DFT results

* bare AlN(10-10), C atom (bonded to 3 H and Si; C-Si 1.87 Å) of intact adsorbed SiMe2(NMe2)2, coverage 1.08 per nm²: PBEsol ΔSCF on r2SCAN+rVV10 geometries (remark: not checked against measurements; at best metastable, as a reacted form is lower) ΔE$_{b}$(C 1s) vs. C bound to 3 H and one Si in gaseous (CH3)2Si[N(CH3)2]2 1.13 eV
* bare amorphous InGaZnO4, C atom (bonded to O and Co) of intact adsorbed CoCp(CO)2, coverage 0.86 per nm²: HSE06 ΔSCF on r2SCAN+rVV10 geometries (remark: not checked against measurements; one small patch, and a learned potential made the glass; a bond of the surface opens; less sure, as electrons probably drifted into a level that the hole pulls down) core-level C 1s binding-energy shift (relative to C bonded to O and Co in gaseous CoCp(CO)2) 0.30 eV
* clean Rh(111) surface, C atom (in C4H9S; bonded to 2 H, C and S) of reacted BuSH (split into C4H9S (on Rh) and H (on Rh)), coverage 1.01 per nm²: RPBE ΔSCF on r2SCAN+rVV10 geometries (remark: not checked against measurements; other products may be lower) core-level C 1s binding-energy shift (relative to C bonded to 2 H, C and S in gaseous BuSH, after adding the adsorbate-free surface's work function) -1.43 eV
* amorphous Si$_{3}$N$_{4}$ surface with 4.3 NH$_{2}$ and 4.3 NH groups per nm², C atom (bonded to 3 H and N; one of 8 alike) of intact adsorbed Sn(NMe2)4, coverage 0.86 per nm²: PBEsol ΔSCF on r2SCAN+rVV10 geometries (remark: not checked against measurements; one small patch, and a learned potential made the glass; the surface is metastable, as it has a lower form; partly dissociated, with a bond stretched by over 18%; a bond of the surface opens) C 1s CLS w.r.t. C coordinated to 3 H and 1 N in a free Sn(NMe2)4 molecule -0.92 eV
* (101) surface of α-cristobalite SiO$_{2}$ with a single-silanol density of 4.9 nm⁻², C atom (in C6H20HfN3O3Sn; bonded to 3 H and N; one of 6 alike) of the adsorbed product of the step Hf-O-H* + Sn(NMe2)4 → Hf-O-Sn(NMe2)3* + HNMe2 (earlier: HfCl4 binds at O-H and loses Cl as HCl, then H2O replaces the grafted group's Cl with OH, releasing HCl (three times)), coverage 0.61 per nm²: PBEsol ΔSCF on r2SCAN+rVV10 geometries (remark: not checked against measurements; the product may have lower forms) C 1s CLS w.r.t. C coordinated to 3 H and 1 N in a free Sn(NMe2)4 molecule 0.43 eV
* bare RuAl(110), C atom (in C6H15NSi; bonded to H, N and 2 C; one of 2 alike) of reacted SiH3(NiPr2) (split into C6H15NSi (on Al and Ru) and 2 × H (on Ru)), coverage 1.00 per nm²: r2SCAN ΔSCF on r2SCAN+rVV10 geometries (remark: not checked against measurements; other products may be lower) core-level C 1s binding-energy shift (relative to C bonded to H, N and 2 C in gaseous SiH3(NiPr2), after adding the adsorbate-free surface's work function) -1.06 eV, initial-state part of the C 1s shift (relative to C bonded to H, N and 2 C in gaseous SiH3(NiPr2), after adding the adsorbate-free surface's work function) 1.00 eV, final-state (screening) part of the C 1s shift (relative to C bonded to H, N and 2 C in gaseous SiH3(NiPr2), after adding the adsorbate-free surface's work function) -2.06 eV
* SiO$_{2}$-covered 4H-SiC(1$\bar{1}$00), C atom (bonded to 3 Si at 1.78 to 1.81 Å; 1.9 Å from the defect's centre; 1.2 Å into the 4H-SiC from the interface) at interstitial H (charge -1; 0.6 Å into the amorphous SiO2 from the interface) in a stack: HSE06 ΔSCF (remark: atoms' shifts narrowly missed their lab check; one small model of the interface; the H stays a proton, with its electrons on the stack's own atoms) C 1s core-level shift (CLS) referenced to the average binding energy inside the 4H-SiC with the defect absent -2.06 eV
* clean Mo(110) surface, C atom (in C5H4; bonded to 2 C, and to 2 Mo of the surface) of the adsorbed product of the step C5H5* → C5H4* + H* (earlier: Cp is adsorbed alone), coverage 0.89 per nm²: r2SCAN ΔSCF on r2SCAN+rVV10 geometries (remark: not checked against measurements; the product may have lower forms) core-level C 1s binding-energy shift (relative to C bonded to H and 2 C in gaseous CpH, 1.35 and 1.46 Å from its heavy neighbours, after adding the adsorbate-free surface's work function) -1.81 eV, initial-state part of the C 1s shift (relative to C bonded to H and 2 C in gaseous CpH, 1.35 and 1.46 Å from its heavy neighbours, after adding the adsorbate-free surface's work function) 1.64 eV, final-state (screening) part of the C 1s shift (relative to C bonded to H and 2 C in gaseous CpH, 1.35 and 1.46 Å from its heavy neighbours, after adding the adsorbate-free surface's work function) -3.45 eV
* bare Cu(111), C atom (bonded to H, N and C; one of 2 alike) of intact adsorbed pyridine, coverage 1.14 per nm²: RPBE ΔSCF on r2SCAN+rVV10 geometries (remark: not checked against measurements) core-level C 1s binding-energy shift (relative to C bonded to H, N and C in gaseous pyridine, after adding the adsorbate-free surface's work function) -1.40 eV
* dimerized Si(100) (2×1) with a monolayer of Cl, one on each dimer atom, C atom (in C3H6O; bonded to O and 2 C, and to Si of the surface) of reacted acetone (inserted into a surface Si-Si bond), coverage 0.85 per nm²: r2SCAN ΔSCF on r2SCAN+rVV10 geometries (remark: not checked against measurements; other products may be lower) core-level C 1s binding-energy shift (relative to C bonded to O and 2 C in gaseous acetone) -2.60 eV, initial-state part of the C 1s shift (relative to C bonded to O and 2 C in gaseous acetone) 0.31 eV, final-state (screening) part of the C 1s shift (relative to C bonded to O and 2 C in gaseous acetone) -2.91 eV
* clean, distorted cubic TaN(100) surface, C atom (bonded to H and 2 C, and to Ta of the surface) of intact adsorbed acetylacetone (enol), coverage 0.65 per nm²: PBEsol ΔSCF on r2SCAN+rVV10 geometries (remark: not checked against measurements; the thin slab distorts; the surface is metastable, as it has a lower form; the slab is probably too thin, so it may be 0.4 eV off; at best metastable, as a reacted form is lower) core-level C 1s binding-energy shift (relative to C bonded to H and 2 C in gaseous Hacac, after adding the adsorbate-free surface's work function) -1.98 eV
* clean (010) face of orthorhombic NiSi (Pnma, shortest axis b), C atom (bonded to 3 H and C; one of 2 alike) of intact adsorbed HNEt2, coverage 0.89 per nm²: PBEsol ΔSCF on r2SCAN+rVV10 geometries (remark: not checked against measurements; the thin slab distorts; the surface is metastable, as it has a lower form; the hole is probably overscreened in this small cell) core-level C 1s binding-energy shift (relative to C bonded to 3 H and C in gaseous HNEt2, after adding the adsorbate-free surface's work function) -0.48 eV
* 2H-WS2 (P63/mmc), C on S's site next to interstitial H, 2H polytype, at the measured lattice, charge -1, atom: C with 1 H at 1.09 Å and 3 W at 2.11 Å, part of the defect: HSE06 ΔSCF on r2SCAN geometries (remark: such values missed their lab check) C 1s core-level shift with respect to C_S in the -2 charge state 1.22 eV
* bare (001) surface of C54-TiSi$_{2}$, C atom (in CO; bonded to O, and to Ti of the surface) of reacted CoCp(CO)2 (split into C5H5Co (on Si and Ti), CO (on Ti) and CO (on Si and Ti)), coverage 0.64 per nm²: PBEsol ΔSCF on r2SCAN+rVV10 geometries (remark: not checked against measurements; the thin slab distorts; the surface is metastable, as it has a lower form; other products may be lower) C 1s CLS (ref. C bonded to O and Co in gaseous Co(C5H5)(CO)2, work function of the adsorbate-free surface added) -3.57 eV
* Ir(111), with a quarter layer of O in fcc hollows (2×2), C atom (in C4H12NSi; bonded to 3 H and N; one of 2 alike) of reacted SiMe3(NMe2) (split into C4H12NSi (on Ir and O) and CH3 (on O)), coverage 0.98 per nm²: r2SCAN ΔSCF on r2SCAN+rVV10 geometries (remark: not checked against measurements; other products may be lower) C 1s core-level shift vs. C bound to 3 H and N in gas-phase DMATMS after adding the work function of the adsorbate-free surface -0.24 eV, initial-state term of the carbon 1s core-level shift (CLS) after adding the adsorbate-free surface's work function, taking carbon bonded to 3 H and N in an isolated (CH₃)₃SiN(CH₃)₂ molecule as zero 2.02 eV, C 1s XPS shift, final-state part (ref. C bonded to 3 H and 1 N in SiMe3(NMe2) gas, Φ of adsorbate-free surface added) -2.26 eV
* bare Ru(0001), C atom (bonded to H, 2 C and Ru; one of 4 alike) of intact adsorbed tricarbonyl(1,3-cyclohexadiene)ruthenium, coverage 0.99 per nm²: RPBE ΔSCF on r2SCAN+rVV10 geometries (remark: not checked against measurements; at best metastable, as a reacted form is lower; a charge-transfer final state, so the main line may lie higher) core-level C 1s binding-energy shift (relative to C bonded to H, 2 C and Ru in gaseous Ru(chd)(CO)3, 1.43, 1.51 and 2.22 Å from its heavy neighbours, after adding the adsorbate-free surface's work function) -1.21 eV
* hydroxylated α-Al$_{2}$O$_{3}$(0001) slab carrying 15.3 bridging OH groups per square nanometer of surface, C atom (in C5HF6O2, which has no bond to the surface; bonded to H and 2 C) of reacted hexafluoroacetylacetone (enol) (split into C5HF6O2 (with no bond to the surface) and H (on O)), coverage 0.73 per nm²: r2SCAN ΔSCF on r2SCAN+rVV10 geometries (remark: not checked against measurements; other products may be lower) C 1s core-level shift relative to C bonded to H and 2 C in gas-phase Hhfac -2.83 eV, initial-state part of the C 1s shift (relative to C bonded to H and 2 C in gaseous Hhfac) -1.87 eV, final-state (screening) part of the C 1s shift (relative to C bonded to H and 2 C in gaseous Hhfac) -0.96 eV
* hydroxylated monoclinic HfO2(-111), with 2.3 terminal OH and 2.3 bridging OH per nm², C atom (in C3H7Cl2Si; bonded to 3 H and C) of the adsorbed product of the step O-H* + Si(nPr)Cl3 → O-Si(nPr)Cl2* + HCl, coverage 0.76 per nm²: r2SCAN ΔSCF on r2SCAN+rVV10 geometries (remark: not checked against measurements; the product may have lower forms) core-level C 1s binding-energy shift (relative to C bonded to 3 H and C in gaseous Si(nPr)Cl3) -1.34 eV, initial-state part of the C 1s shift (relative to C bonded to 3 H and C in gaseous Si(nPr)Cl3) -0.60 eV, final-state (screening) part of the C 1s shift (relative to C bonded to 3 H and C in gaseous Si(nPr)Cl3) -0.74 eV
* hydroxylated monoclinic ZrO2(-111), with 4.5 bridging OH per nm², C atom (in C9H17N2Zr; bonded to 3 H and N; one of 4 alike) of the adsorbed product of the step O-H* + ZrCp(NMe2)3 → O-Zr(C5H5)(NMe2)2* + HNMe2, coverage 0.75 per nm²: r2SCAN ΔSCF on r2SCAN+rVV10 geometries (remark: not checked against measurements; the product may have lower forms) ΔBE(C 1s) relative to C bound to 3 H and N in CpZr(NMe2)3 vapor -0.87 eV, initial-state part of the C 1s shift (relative to C bonded to 3 H and N in gaseous ZrCp(NMe2)3) 0.29 eV, final-state (screening) part of the C 1s shift (relative to C bonded to 3 H and N in gaseous ZrCp(NMe2)3) -1.16 eV
* CoSi$_{2}$(111) (bare, Si-Co-Si termination), C atom (in C3H5O; bonded to O and C, and to Co of the surface) of reacted EtCOOH (split into C3H5O (on Co and Si) and OH (on Si)), coverage 0.91 per nm²: r2SCAN ΔSCF on r2SCAN+rVV10 geometries (remark: not checked against measurements; other products may be lower) binding-energy shift of the C 1s photoelectron peak, vacuum-referenced by adding the adsorbate-free surface's work function, relative to C attached to 2 O and one C in gas-phase propanoic acid -4.63 eV, initial-state part of the C 1s shift (relative to C bonded to 2 O and C in gaseous EtCOOH, after adding the adsorbate-free surface's work function) 0.26 eV, final-state (screening) part of the C 1s shift (relative to C bonded to 2 O and C in gaseous EtCOOH, after adding the adsorbate-free surface's work function) -4.89 eV
* carbon (C) (Fd$\bar{3}$m), $\mathrm{W_{C}}$, charge +2, atom: C with 3 C at 1.47 to 1.63 Å and 1 W at 1.82 Å, 1.8 Å from the defect: r2SCAN ΔSCF (remark: such values missed their lab check) C 1s core-level shift relative to the perfect crystal 1.10 eV, initial-state C 1s binding-energy shift with respect to the pristine crystal 1.52 eV, screening contribution to the C 1s binding-energy shift with respect to the pristine crystal -0.42 eV
* TiO$_{2}$(001) (anatase, hydroxylated, terminal OH at 4.7 nm⁻²), C atom (in C4H13N2OTi; bonded to 3 H and N; one of 4 alike) of the adsorbed product of the step O-Ti(NMe2)3* + H2O → O-Ti(NMe2)2(OH)* + HNMe2 (earlier: Ti(NMe2)4 binds at O-H and loses NMe2 as HNMe2), coverage 0.78 per nm²: HSE06 ΔSCF on r2SCAN+rVV10 geometries (remark: not checked against measurements; the real surface's full reconstruction is left out; the product may have lower forms) ΔBE(C 1s) vs. C bonded to 3 H and N in Ti(NMe2)4(g) -0.08 eV
* bare W(110), C atom (bonded to H, O and C, and to 2 W of the surface) of intact adsorbed MeCHO, coverage 0.88 per nm²: RPBE ΔSCF on r2SCAN+rVV10 geometries (remark: not checked against measurements) core-level C 1s binding-energy shift (relative to C bonded to H, O and C in gaseous MeCHO, after adding the adsorbate-free surface's work function) -3.47 eV
* Si0.5Ge0.5(100), with OH on each dimer's Si and H on its Ge, on alternate sides of the row, C atom (in CH3; bonded to 3 H, and to Si of the surface) of reacted InMe3 (split into C2H6In (on Ge and O) and CH3 (on Si)), coverage 0.82 per nm²: r2SCAN ΔSCF on r2SCAN+rVV10 geometries (remark: not checked against measurements; one random arrangement of the alloy; other products may be lower) C 1s XPS chemical shift vs. gas-phase In(CH3)3 (C bonded to 3 H and In) -1.01 eV, initial-state part of the C 1s shift (relative to C bonded to 3 H and In in gaseous InMe3) 0.48 eV, final-state (screening) part of the C 1s shift (relative to C bonded to 3 H and In in gaseous InMe3) -1.49 eV